Computed values

We ran rev-vdW-DF2 on orthorhombic TaW₃Se₈ [Pmm2] and found that its near-Fermi-level density of states (DOS, window half-width ≈ 0.4 eV) is 0.262 states/eV per atom.